Calculated properties

| Compound | Symmetry | Functional | Heat of formation [eV per atom] |
|---|---|---|---|
| Sc2SnS4 | P4/mmm | DFT (PBEsol) | -1.32 |